Calculated properties

We ran r2SCAN+D3(BJ)-ATM on Ir2CaO6 (10-11) (P-31m, no. 162) (9.9 Å film) (remark: doubtful: the gap is so narrow that the bands may be crossed or inverted) and found that its calculated E_g is 0.14 eV.
We ran r2SCAN on Li3PSO3 (Cm, no. 8) and found that its calculated E_g is 4.95 eV.
When the (10-10) surface of ZrTaAlC (P63mc) (8.2 Å film) is calculated with HSE12s, the calculated E_g is 0.00 eV.
When NiLaSb (P6_3/mmc, no. 194) is calculated with HSE06, the calculated E_g is 0.00 eV.
When the (10-10) surface of ZrNb2CN2 (P-3m1) (10.9 Å film) is calculated with r2SCAN, the calculated E_g is 0.00 eV.
When Al2ScSi2 (10-11) (P-3m1, no. 164) (9.3 Å film) is calculated with HSE06, the calculated E_g is 0.00 eV.
We ran HSE06 on a nanosheet of SnGeIn4Te8 (C2/m, no. 12) (1 layer) (remark: doubtful: the cells may differ in a second way, such as a distortion that only some of them made, so their differences needn't come from the stated change) and found that its calculated E_g is 0.00 eV.
When 1T-tin diselenide is calculated with HSE06, the calculated E_g is 1.28 eV. As measured, it has a band gap of 1.0 eV (CdI2 type (C6), indirect).
When the (100) face of Fe3Al (triiron aluminide) (I4/mmm, no. 139) (4.0 Å film) is calculated with PBEsol+DMFT, the calculated E_g is 0.00 eV. As measured, bulk Fe3Al (Fm-3m) has a band gap of 0 eV (metallic, no gap).
We ran PBEsol on PdLa4PS2 (P2/m, no. 10) and found that its calculated E_g is 0.00 eV.
We ran HSE06 on a (110) film of GaGe2Bi (about 8 Å thick) and found that its calculated E_g is 0.00 eV.
When In2IrCoFe2Ti2 (P-4m2, no. 115) is calculated with LDA, the calculated E_g is 0.00 eV.
When Zn3Mg3S5Se (010) (Cm, no. 8) (5.9 Å film) is calculated with HSE06, the calculated E_g is 3.65 eV.
We ran SCAN+rVV10 on GaBa4 (101) (I4/m, no. 87) (11.6 Å film) and found that its calculated E_g is 0.00 eV.
We ran PBEsol on SnAuPd (I4mm, no. 107) and found that its calculated E_g is 0.00 eV.
When the (110) surface of FrCdI3 (C2/m) (17.4 Å film) is calculated with HISS+SOC, the calculated E_g is 4.01 eV.
When NbCuK2Se4 (010) (Fddd, no. 70) (10.0 Å film) is calculated with HISS, the calculated E_g is 2.11 eV.
When the (110) surface of Cs2KCrBr6 (Fm-3m) (15.7 Å film) is calculated with HSE12, the calculated E_g is 3.15 eV.
We ran HSE06 on a slab model of the (11-20) surface of La2CaP (about 8 Å thick (on the ordered crystal's own axes), with Mg for the outermost Ca) and found that its calculated E_g is 0.00 eV.
When ordered Si0.5Ge0.5O2 (010) (Cmmm, no. 65) (9.2 Å film) is calculated with PBEsol, the calculated E_g is 2.03 eV.
We ran LDA on a nanosheet of Mo2TiS3Se3 (Cm, no. 8) (1 layer) and found that its calculated E_g is 0.29 eV.
When the (11-20) surface of Ti4C2AsP (P-6m2) (7.8 Å film) is calculated with v2-sregTM, the calculated E_g is 0.00 eV.
When CuSrGe (11-20) (P-6m2, no. 187) (12.5 Å film) is calculated with HSE06, the calculated E_g is 0.00 eV.
We ran vdW-DF-C09 on Mo10Ta (100) (C2/m, no. 12) (11.2 Å film) and found that its calculated E_g is 0.00 eV.
When BaSr3Sb2O (I4mm) is calculated with DD-PBE0, the calculated E_g is 1.48 eV.
When Ti4HfC2N3 (001) (C2/m, no. 12) (4.8 Å film) is calculated with r2SCAN+SOC, the calculated E_g is 0.00 eV.
We ran r2SCAN on the (10-10) surface of MnCuGa (P-62m) (14.1 Å film) and found that its calculated E_g is 0.00 eV.
We ran PBEsol on Mo3Nb2 (P4/mmm, no. 123) and found that its calculated E_g is 0.00 eV.
We ran r2SCAN on ordered Sc0.25Ga0.75N (P-43m, no. 215) and found that its calculated E_g is 2.76 eV.
When In3Al5Cu4Fe2 (C2, no. 5) is calculated with PBEsol+DMFT, the calculated E_g is 0.00 eV.
When LiCN (lithium cyanide) (Pnma, no. 62) is calculated with PBEsol+D3(BJ), the calculated E_g is 5.93 eV.
We ran PBEsol+DMFT on NiAuSb (F-43m, no. 216) and found that its calculated E_g is 0.00 eV.